Calculated properties

With r²SCAN, we obtain for F-43m GaAs containing 8.1×10²⁰ cm⁻³ of Sn_Ga defects (3.7% of Ga sites) (periodic arrangement of neutral dopant atoms, cell size and shape as in the undoped r2SCAN bulk) (remark: the same calculation in HSE06 missed its lab check) a change in the electron optical mass on including SOC (rigid bands of the undoped host filled with as many electrons) of 0.0 %.

Calculations on Si3Ge (P-4m2) with B on 2.08% of the Si sites (7.5×10²⁰ cm⁻³) (ordered alloy, periodic array of neutral dopants, site beside 4 Si, at the undoped r2SCAN lattice, site symmetry -42m) with r²SCAN (remark: the same calculation in HSE06 missed its lab check; another form is close in energy, and other methods may prefer it) yield a change in conductivity effective mass on including SOC (pristine host, rigid-band model, same hole density) of 5 %.

Calculations on 3C-SiC (space group F-43m) doped with 3.0×10²¹ cm⁻³ Bi occupying 6.25% of the C sites (periodic arrangement of neutral dopant atoms, cell size and shape as in the undoped r2SCAN bulk) with r²SCAN (remark: the same calculation in HSE06 missed its lab check) yield a change in the electron optical mass on including SOC (rigid bands of the undoped host filled with as many electrons) of 0.0 %.

With r²SCAN, we obtain for InAs (F-43m) with Sn on 1.56% of the In sites (2.8×10²⁰ cm⁻³) (periodic array of neutral dopants, at the undoped r2SCAN+rVV10 lattice) (remark: the same calculation in HSE06 missed its lab check) a change in the electron optical mass on including SOC (rigid bands of the undoped host filled with as many electrons) of 0.0 %.

With r²SCAN, we obtain for β-Ga2O3 (space group C2/m) doped with 9.5×10²⁰ cm⁻³ Nb substituting for 2.5% of the Ga (periodic array of neutral dopants, site beside 6 O, at the undoped r2SCAN lattice, site symmetry m) (remark: the same calculation in HSE06 missed its lab check; dopant states pin the Fermi level, so the carrier count is an estimate) a change in the electron optical mass on including SOC (rigid bands of the undoped host filled with as many electrons) of 0.0 %.

With r²SCAN, we obtain for ZnO in the P63mc structure containing 8.8×10²⁰ gallium impurities per cubic centimeter on 2.08% of the zinc lattice positions (periodic arrangement of neutral dopant atoms, cell size and shape as in the undoped r2SCAN bulk) (remark: the same calculation in HSE06 missed its lab check) a change in the electron optical mass on including SOC (rigid bands of the undoped host filled with as many electrons) of 0.0 %.

With r²SCAN, we obtain for GaN (P63mc) with O on 2.08% of the N sites (9.2×10²⁰ cm⁻³) (periodic array of neutral dopants, at the undoped r2SCAN lattice) (remark: the same calculation in HSE06 missed its lab check) a change in the electron optical mass on including SOC (rigid bands of the undoped host filled with as many electrons) of 0.0 %.

Calculations on 2H-MoTe2 (P63/mmc) with Ta on 3.12% of the Mo sites (4.1×10²⁰ cm⁻³) (bulk layered crystal, periodic array of neutral dopants, at the undoped r2SCAN+rVV10 lattice) with r²SCAN on r²SCAN+rVV10 geometries (remark: the same calculation in HSE06 missed its lab check) yield a change in conductivity effective mass on including SOC (pristine host, rigid-band model, same hole density) of -12 %.